the reaction HI* → H* + I* on Si-terminated NbSi2(10-12) precovered with 5.2 I per nm², 1.53 nm² cell by harmonic transition-state theory on r2SCAN+rVV10//rev-vdW-DF2 (remark: the same calculation in rev-vdW-DF2 missed its lab check on clean surfaces' barriers; the surface itself rearranges; the saddle is mainly another motion than the bond's breaking) => log10 k_fwd (s⁻¹) at 200 °C 10.6, log10 k_fwd (s⁻¹) at 300 °C 10.9, log10 k_fwd (s⁻¹) at 400 °C 11.1, log10 of the reverse rate coefficient in s⁻¹ per surface site at 300 °C, for unit coverages of the reacting species 1.1
indium zinc oxide (amorphous, 2 In per 1 Zn), O atom (neighbours In at 2.08 Å (which has 4 O), In at 2.22 Å (6 O), In at 2.25 Å (6 O), In at 2.31 Å (5 O)), melt-quench model no. 8, without defects, 1 eV smearing, energy calibration from the experimental ZnO peak position by LAK with a full core hole on r2SCAN geometries (remark: not checked against measurements; a learned potential made the glass) => peak absorption cross section at the oxygen K edge (1st peak out of 3) 0.97 Mb, oxygen K-edge photoabsorption cross section at peak 2 of 3 0.72 Mb, oxygen K-edge X-ray absorption cross section at peak 3 of 3 0.40 Mb
α-cristobalite SiO2(101) slab bearing 4.9 single silanols (≡Si-OH) per square nanometer of surface, loss peak (mostly the O-H stretch of OH bonded to Ge) in the infrared difference spectrum (after less before, reacting groups only, field normal to the surface, 20 cm-1 line width) of the step Ge-O-H* + HfCl4 → Ge-O-HfCl3* + HCl (earlier: GeCl4 binds at O-H and loses Cl as HCl, then H2O replaces the grafted group's Cl with OH, releasing HCl (three times)), 1.6 nm² per periodic cell by r2SCAN+rVV10 (remark: not checked against measurements; the product may have lower forms) => I_IR lost per cell (one line of equal height) 62 km/mol
initially unpassivated niobium (110) surface with fluorine adsorbed to an areal density of 4.3 atoms/nm², reaction 1/2 F2(g) → F(surface), 0.92 nm² slab cell by rev-vdW-DF2//r2SCAN+rVV10 (remark: r2SCAN+rVV10 missed its lab check) => mean differential reaction energy over the range from zero to this coverage -4.76 eV, mean ΔE_rxn from 3.3 nm⁻² up to this coverage -4.74 eV
solid Al(C8H11N2)2(Me) (C8H11N2 has SMILES CC(C)N=Cc1ccc[n-]1), P21/c phase, molecular solid, 8 formula units in each primitive cell by PBE0-D4//rev-vdW-DF2 (remark: the same calculation in rev-vdW-DF2 missed its lab check on differences between like compounds) => sublimation energy at 0 K without ZPE 123.6 kJ mol⁻¹, molar enthalpy of sublimation at T = 298 K, taken as the electronic sublimation energy minus 2RT 118.7 kJ mol⁻¹, dispersion component (D4) of the static energy of sublimation 127.3 kJ mol⁻¹
zircon-type HfSiO4, fluorine–lanthanum defect pair (F_O–La_Hf), charge -1, spin 1/2, about Cs symmetry, nucleus: O with 1 Si at 1.65 Å and 2 Hf at 2.08 to 2.27 Å, 1.65 Å from the atom with the most spin, mean of 2 alike by HSE (remark: this charge is never the stable one) => ¹⁷O Fermi contact term -57.3 MHz, ¹⁷O dipolar hyperfine coupling T (A∥ = a_iso + 2T) -8.30 MHz, nuclear quadrupole coupling constant of ¹⁷O 3.14 MHz, asymmetry of the EFG tensor 0.82, net spin within the atom's Voronoi cell 0.060 electrons, atomic s spin population ρ_s (PAW sphere) 0.006 electrons
substrate-free film of 7 cation layers cut parallel to (0001) from a wurtzite-type GaN crystal (P63mc), 2×2 slab, 3 OH⁻ on the positive face and 3 H⁺ on the negative face, 1 Y on the Ga sublattice per 35 Å² cell, in the outermost cation layer next to the H⁺-covered face by r2SCAN+rVV10 (remark: not checked against measurements; sensitive to the arrangement of H) => doping-induced shift of the vacuum level at the positive polar face relative to that at the negative polar face -0.33 eV
otherwise adsorbate-free AlN(10-10) surface, reaction SiH4(g) + NH2* → NH(SiH3)* + H2(g) (exchange with a surface group; the two bonds swap partners) at a surface Al atom, next to an H-covered N atom, in-plane cell area 1.23 nm² by transition-state theory on r2SCAN+rVV10 (remark: not checked against measurements; other bonds change too) => common logarithm of the barrier-crossing frequency per free site, in s⁻¹, from the gas at 1 Torr and 1100 °C -1.6, common logarithm of the barrier-crossing frequency per free site, in s⁻¹, from the gas at 1 Torr and 1350 °C -1.0, common logarithm of the barrier-crossing frequency per free site, in s⁻¹, from the gas at 1 Torr and 1600 °C -0.6, log10 of the surface reaction rate constant in s⁻¹, starting from the adsorbed state, at 1100 °C 7.6, log10 of the surface reaction rate constant in s⁻¹, starting from the adsorbed state, at 1350 °C 8.4, log10 of the surface reaction rate constant in s⁻¹, starting from the adsorbed state, at 1600 °C 9.1
clean W(110), band of the skeletal bend at C bonded to Mo and O (mixed with the skeletal bend at Mo bonded to five C and four W; 4 modes per cell) at the reacting site after the step Mo(CO)6 → Mo(CO)5* + CO*, 1.1 nm² per periodic cell by GGA-PBEsol (remark: not checked against measurements; the product may have lower forms) => IR intensity per cell with the field normal to the surface 21 km/mol
B3 AlAs, copper dopant on an aluminum site (Cu_Al), charge -2, atom: As with 1 Cu at 2.39 Å and 3 Al at 2.41 Å, 2.4 Å from the defect by r²SCAN => As Bader charge q (ground state) -1.79 e, shift in the QTAIM atomic charge of As from its value in the defect-free crystal 0.23 e
a parallel bilayer of GaSe-type AlSe in AbbA BccB stacking, sites lettered from the bottom, anions in capitals by LDA (remark: not checked against measurements) => valence-band maximum (VBM) vs. vacuum above the slab -5.761 eV, conduction band edge E_c relative to the vacuum level on the upper side -4.222 eV
the reaction NH3* → NH2* + H* on Rh(111) precovered with 2.5 Me-amd per nm², 1.57 nm² cell, Me-amd: N,N'-dimethylacetamidinate by optB88-vdW//rev-vdW-DF2 (remark: not checked against measurements) => energy of reaction with all species adsorbed separately 0.05 eV
bare TiN(111), ending in Ti, O atom (bonded to 3 Ti of the surface; one of 4 alike) of reacted RuO4 (split into Ru (on Ti) and 4 × O (on Ti)), adsorption density 1.08 nm⁻² by r2SCAN on r2SCAN+rVV10 geometries (remark: other products may be lower) => ground-state QTAIM charge of O -1.22 e, Q_Bader of O (final state, incl. core-hole charge) -0.81 e, Bader electrons gained by the adsorbate upon core-hole creation (overestimates the charge transfer) 0.63, max–min spread in initial-state O 1s chemical shifts among like atoms 0.10 eV
hydroxylated monoclinic HfO2(-111), with 2.3 terminal OH and 2.3 bridging OH per nm², C atom (in C6H15O3Ti; bonded to H, O and 2 C; one of 2 alike) of the adsorbed product of the step O-Ti(OiPr)3* + H2O → O-Ti(OH)(OiPr)2* + iPrOH (earlier: Ti(OiPr)4 binds at O-H and loses OiPr as iPrOH), coverage 0.76 per nm² by HSE06 ΔSCF on r2SCAN+rVV10 geometries (remark: its lab check passed, but had no case like this; the product may have lower forms) => BE(C 1s) relative to E_vac of the surface prior to adsorption (single-line experimental calibration) 291.39 eV
R3m-phase InGaZnO4 doped on the Zn site at Sb/(Sb + Zn) = 25 at.% (3.1×10²¹ Sb atoms/cm³), crystal with Ga layers and Zn layers kept apart, neutral dopants (q = 0) in a periodic array, cell vectors fixed at the undoped r2SCAN lattice, site symmetry 1, no spin-orbit interaction by TASK on r2SCAN geometries (remark: not checked against measurements; the host is distorted throughout the cell; another form is close in energy, and other methods may prefer it; its carriers are neither clearly free nor bound) => doped-to-undoped conduction band velocity ratio at the filling level for one electron per dopant, corrected for supercell band folding 0.80, spectral weight of the unfolded conduction band at the level corresponding to one electron per dopant 69 %, Sb character of the conduction band at the Fermi level corresponding to one electron per dopant 10 %, contribution of the replaced host atom to the conduction band before doping, at the Fermi level for one electron per dopant 1.9 %
InAl3P4 in P-43m, Sb on In's site, an ordered alloy, with the pure elements as reservoirs by HSE (remark: not checked against measurements) => formation energy (E_F = E_g/2) 2.20 eV, ground-state defect charge for E_F − E_V = E_g/2 2 e, ΔE_f(q = +2) with the Fermi energy at the VBM -0.20 eV, ΔE_f(q = +1) with the Fermi energy at the VBM 1.06 eV, ΔE_f(q = 0) with the Fermi energy at the VBM 2.72 eV, ΔE_f(q = -1) with the Fermi energy at the VBM 5.04 eV
Ni(CH2CHCH2)Cp adsorbed on Al-terminated Ni2Al3(10-11) by rev-vdW-DF2 => minimum bond length from adsorbed-species carbon to surface aluminum 2.05 angstrom, longest nickel-carbon bond length in the adsorbate 2.17 angstrom, maximum C-C bond length within the adsorbate 1.49 angstrom, intra-adsorbate Ni–H bond length 1.76 angstrom, intra-adsorbate C–H bond length 1.16 angstrom
bare rutile SnO2(110), ordered monolayer of the thiol C11H24S (R-SH → RS* + H*, R = undecyl, H* on a surface anion), 3.11 molecules per nm², 2 per cell by BEEF-vdW on rev-vdW-DF2 geometries (remark: this kind of calculation missed its lab check; sensitive to the slab's thickness; such changes were mostly too negative) => ΔΦ (vacuum level shift, no band bending) -1.32 eV
reaction of the GaN model cluster Ga(OH)2(H2O)-NHGa(OH)2(H2O) with HF2⁻ and NH4⁺ in water that breaks the Ga–N bond, reactants plus 3 explicit H2O, preformed etchant complex conc. 1 M, incoming group attaches to the metal first by LC-ωPBE-D3(BJ)/SMD//B3LYP-D4 (remark: this method missed its lab check; includes the metal's uptake of water; the metal may hold too few waters; forms with a further bridge, which can be much lower, were left out) => G_rel of the 1st TS (forming Ga–F bond, 25 °C, zero at separated reactants) 4.0 kJ mol⁻¹
fluorinated cubic bixbyite In2O3(111) with F density 10.1 nm⁻², etch step *InF3 + *O + HF(g) + H2O(g) → *InF3-F + *O-H + H2O(g) (HF splitting its H-F bond over InF3 and O, with H2O as the proton's relay), at a site with one In that starts bonded to O at 2.09, O at 2.17, O at 2.29, F at 2.11, F at 2.16 and F at 2.24 Å, 1.78 nm² cell by r2SCAN+rVV10 (remark: one edge is a state of the slab's back; the surface has many forms, and lower ones may exist) => vacuum-aligned HOMO level of the starting slab -7.67 eV, slab conduction band minimum (CBM) including surface states, relative to vacuum, before reaction -6.16 eV
Ta(CH3)3Cl2* + H* → Ta(CH3)2Cl2* + CH4* on Si-terminated TaSi2(10-12) with a H precoverage of 13.8 per nm², slab cell with a surface area of 1.53 nm² by rev-vdW-DF2 (remark: this method missed its lab check on clean surfaces' barriers; the surface itself rearranges; the layer rearranges into a higher form than its reference, and a lower one may exist; it binds differently on the clean surface) => E_TS(covered) − E_TS(clean), both relative to the gas phase 1.40 eV
clean Ru(0001), N atom (bonded to 2 C and Hf, and to Ru of the surface; one of 3 alike) of intact adsorbed HfCp(NMe2)3, adsorption density 0.99 nm⁻² by PBEsol ΔSCF on r2SCAN+rVV10 geometries (remark: not checked against measurements) => core-level N 1s binding-energy shift (relative to N bonded to 2 C and Hf in gaseous HfCp(NMe2)3, a mean over 3 such atoms, after adding the adsorbate-free surface's work function) 1.19 eV
(2×1)-reconstructed Si0.5Ge0.5(100) surface with each dimer atom capped by a single H, band of the antisymmetric C-H stretch of CH3 bonded to C (6 modes per cell) at the reacting site after the step Si-H* + Hf(NEtMe)4 → Si-Hf(NEtMe)3* + HNEtMe, 1.2 nm² per periodic cell by rev-vdW-DF2 (remark: one random arrangement of the alloy; the product may have lower forms) => intensity-weighted ⟨ν̃_harm⟩ 3010 cm-1
Co(CH3N(CH2)CH2CH2N(CH3)CH3)Cl2 adsorbed on Co/Si-terminated CoSi2(110) by rev-vdW-DF2 (remark: this method missed its lab check; some starts fell apart, so it may be short-lived) => E_form (ref. Co(s), CH4(g), NH3(g), HCl(g), H2(g)) 2.47 eV
NbP in I41md, #109, isolated [110] wire in vacuum, 1.58 nm in diameter,, wire stoichiometry Nb29P29, 58 atoms in the 1D unit cell by PBEsol on rescaled r2SCAN geometries (remark: partly reconstructed from the ideal cut; functionals differ widely on its moments) => N(E_F) 0.572 states/(eV atom)
alpha-Al2O3, zinc–zinc defect pair (Zn_Al–Zn_Al), charge 0, spin 1, about Ci symmetry, nucleus: Al with 6 O at 1.84 to 2.00 Å, 1.85 Å from the atom with the most spin, mean of 2 alike by PBEsol on HSE06 geometries (remark: HSE06, which gave the structure, may spread the hole too far) => ²⁷Al nuclear quadrupole coupling constant (NQCC) 2.83 MHz, net spin within the atom's Voronoi cell -0.002 electrons
Al(CH3)2Cl* → Al(CH3)2* + Cl* on the Al-terminated RuAl(100) surface with 2.5 acac/nm² preadsorbed, 1.61 nm² cell, acac: acetylacetonate by r2SCAN+rVV10//rev-vdW-DF2 (remark: the same calculation in rev-vdW-DF2 missed its lab check on clean surfaces' barriers; the saddle has no imaginary mode on a rigid slab; it binds differently on the clean surface; the clean surface's cell may differ in width) => E_TS(covered) − E_TS(clean), both relative to the gas phase 0.11 eV
In2O3 (cubic, Ia-3) with a substitutional Te content of 9.5×10²⁰/cm³ (3.12% of In lattice sites), dopants: neutral and periodic, site neighbors: 6 O, lattice: undoped r2SCAN, site symmetry: 3, SOC: off by r²SCAN (remark: the same calculation in HSE06 missed its lab check; another form is close in energy, and other methods may prefer it) => E_F relative to the VB edge 2.975 eV, shift of the absorption edge to higher energy 1.342 eV, electron optical effective mass 0.432 m₀, ħω_p 1.75 eV
adsorbate-free Ge(100) with buckled Ge-Ge dimers in a p(2×2) arrangement, N atom (in C2H6N; bonded to 2 C, and to Ge of the surface) of the adsorbed product of the step Sn(NMe2)4 → Sn(NMe2)3* + NMe2*, adsorption density 0.78 nm⁻² by r2SCAN on r2SCAN+rVV10 geometries (remark: the product may have lower forms) => ground-state QTAIM charge of N -1.26 e, Q_Bader of N (final state, incl. core-hole charge) -1.19 e, Bader electrons gained by the adsorbate upon core-hole creation (overestimates the charge transfer) 0.30
hexagonal wurtzite Al0.67Sc0.33N with a cation-site Hf fraction of 2.08% and an anion-site C fraction of 2.08%, cell relaxed to zero stress, single Al31Sc16HfCN47 SQS, all units switched together via the layered hexagonal phase by r2SCAN+rVV10 => average anion displacement relative to the cations 0.999 angstrom, path-averaged dynamical charge of the anion -3.04 e
amorphous In-Ga-Zn oxide (In:Ga:Zn = 4:2:3), O atom (bonded to 2 In and 2 Zn; 3.54 Å from the defect) at an O vacancy (charge +2; the missing O was bonded to 1 In, 1 Ga and 1 Zn; nearest metals In at 2.3 Å, Zn at 2.7 Å, Zn at 2.7 Å, Ga at 3.2 Å and Ga at 3.4 Å) by r²SCAN (remark: not checked against measurements; a learned potential made the glass; includes a lasting rearrangement of the glass; without the cell's charged background, about 0.2 eV higher per unit of positive charge; with the core hole its sign may differ) => O 1s binding energy shift without final-state effects, relative to the O average in the defect-free film 0.42 eV, initial-state contribution to the O 1s binding energy shift, referenced to the same atom with no defect present 0.09 eV
reaction Ir(hfac)(CO)2(g) + 15/4 O2(g) → Ir(s) + 3 CF2O(g) + 4 CO2(g) + 1/2 H2O(g), hfac: hexafluoroacetylacetonate by rev-vdW-DF2 (remark: this method missed its lab check, putting depositions too far uphill) => E_elec(products) − E_elec(reactants) -16.14 eV, ΔG at 200 °C with each gas at 1 bar -18.12 eV, ΔG at 300 °C with each gas at 1 bar -18.52 eV, ΔG at 400 °C with each gas at 1 bar -18.92 eV